compound  symmetry  case  method  remark  result
HfO₂ (hafnium oxide)  No. 29  Zr_Hf  r2SCAN with HSE06 band edges  further charges may be stable  zero-phonon line for hole capture in charge state -4 5.42 eV; Franck–Condon shift for hole capture at charge -4 0.82 eV; mean phonon energy ħω for hole capture at q = -4 49 meV; lower bound on the Huang–Rhys factor S for hole capture in charge state -4 16.6; classical barrier ΔE_b for non-radiative hole capture in the -4 charge state 6.46 eV; emission peak energy for radiative hole capture in charge state -4 4.60 eV
(0 1 0)-oriented Cu₃PSe₃S surface  No. 8  terminated by a half layer of CuSe, with CuPSeS beneath, from the bulk band edges  HSE06  -  electron affinity χ 4.74 eV
Ti₂Pt₂SnSi  No. 6  V_Ti, Wyckoff 1b, (x, y, z) = (0.63, 0.5, 0.88)  DD-RSH-CAM  -  (2-/-) CTL above the VBM 0.39 eV; (2-/-) CTL below the CBM 0.83 eV; (3-/2-) CTL above the VBM 0.54 eV; (3-/2-) CTL below the CBM 0.68 eV; (4-/3-) CTL above the VBM 0.65 eV; (4-/3-) CTL below the CBM 0.57 eV
2H-tungsten diselenide  -  Crᵢ  r2SCAN+rVV10 with HSE06 band edges  further charges may be stable  no. of unpaired electrons for defect charge +2 4; no. of unpaired electrons for defect charge +1 5
Nb2CAs MAX phase  P63/mmc  (0001) surface, ending in half a plane of As over Nb  r²SCAN  -  surface energy γ 1.79 J m⁻²
Na₄HgP₂  No. 166  V_P  r2SCAN+rVV10 with HSE06 band edges  -  zero-phonon line for hole capture in charge state 0 1.25 eV; Franck–Condon shift for hole capture at charge 0 0.28 eV; mean phonon energy ħω for hole capture at q = 0 25 meV; lower bound on the Huang–Rhys factor S for hole capture in charge state 0 11.1; classical barrier ΔE_b for non-radiative hole capture in the 0 charge state 0.85 eV; emission peak energy for radiative hole capture in charge state 0 0.97 eV
SrAg2SnSe3S  P1  (1-11) surface, ending in 2 Se over SrAg2Sn, from the bulk band edges  r2SCAN+rVV10  -  IP 4.77 eV
Y₂VO₅  No. 15  Y vacancy migration, ion charge: 3, path: the easiest  r2SCAN+U on a learned potential's paths  -  diffusion barrier 1.63 eV
ThSb (thorium monoantimonide)  No. 225  (1 1 1)-oriented surface, terminated by a half layer of Sb, with Th beneath  r2SCAN+rVV10  -  surface energy γ 1.61 J m⁻²
(1 1 1)-oriented Sc₆Sn₂C surface  No. 225  Sc₃Sn-terminated, with C beneath  r²SCAN  -  isotropic surface stress f (tensile positive) 1.1 N/m
(1 1 0)-oriented Sc₃Rh₅B₂ surface  No. 127  terminated by 2 Sc, with ScRh₂ beneath  r²SCAN  -  E_vac − E_F 2.95 eV
2H-tungsten disulfide  -  Coᵢ  r2SCAN+rVV10 with HSE06 band edges  -  PL band width W(300 K) for hole capture by the -1 state 0.18 eV
SrBi₂O₄  No. 12  -  r2SCAN+rVV10 with HSE06 band edges  -  p-type pinning energy E_pin(p) − E_VBM 1.14 eV
BaMo₄O₈(PO₄)₂  No. 121  Cl_O, lattice site 8i, frac. coords [0.14, 0.14, 0.22]  r2SCAN with HSE06 band edges  further charges may be stable  no. of unpaired electrons for defect charge +1 0.00; no. of unpaired electrons for defect charge 0 1; no. of unpaired electrons for defect charge -1 2
(1 0 0)-oriented orthorhombic perovskite cesium calcium iodide surface  -  terminated by 2 I, with Cs beneath  r2SCAN+rVV10  -  surface energy γ 0.27 J m⁻²
(1 0 0)-oriented YScO₂S surface  No. 99  terminated by a half layer of YO, with ScOS beneath, from the bulk band edges  HSE06  -  IP 4.90 eV
KBOF₂  No. 14  Si_B, Wyckoff position 4e at (0.35, 0.23, 0.87)  HSE06  -  (-/+) CTL above the VBM 5.77 eV; (-/+) CTL below the CBM 2.34 eV
GaAs (gallium arsenide)  -  (O_As + V_As) complex  HSE06  the host may rearrange around O_As–v_As(0); O_As–v_As can rearrange into a lower defect  metastable (0/+) CTL above the VBM 0.35 eV; metastable (0/+) CTL below the CBM 1.00 eV; metastable (-/0) CTL above the VBM 1.25 eV; metastable (-/0) CTL below the CBM 0.10 eV
(0 0 1)-oriented La₃Ta₂N₆ surface  No. 139  N-terminated, with La beneath  r²SCAN  -  E_vac − E_F 1.76 eV
Mg₃Nb₂O₈  No. 64  Oᵢ, defect formation energy minimized over growth conditions  r2SCAN with HSE06 band edges  -  E_f(q = +2, E_F = E_VBM) -0.59 eV; E_f(q = +1, E_F = E_VBM) 0.27 eV; E_f(q = 0, E_F = E_VBM) 2.56 eV; E_f(q = -1, E_F = E_VBM) 5.59 eV; E_f(q = -2, E_F = E_VBM) 8.79 eV
(0001)-oriented hexagonal tungsten disilicide surface  -  WSi₂-terminated, with WSi₂ beneath, from the bulk band edges  r²SCAN  -  IP 3.87 eV
Er₂Ni₂Al  No. 71  dilute Mn impurity  r²SCAN  it replaces Al; 4f moments left out  ΔH_sol at saturation 0.08 eV; volume change ΔV 0.6 Å³ per solute atom; solute magnetic moment 3.7 μB
CuAuGa₂O₄  No. 187  V_Au, defect formation energy minimized over growth conditions  r2SCAN with HSE06 band edges  -  E_f(q = 0, E_F = E_VBM) 0.68 eV; E_f(q = -1, E_F = E_VBM) 0.74 eV
Sr7Zr(BO3)6  R-3  N on O's site, site 18f at 0.04 0.16 0.38  HSE06  -  (0/+) CTL above the VBM 0.73 eV; (0/+) CTL below the CBM 5.13 eV; (-/0) CTL above the VBM 2.20 eV; (-/0) CTL below the CBM 3.66 eV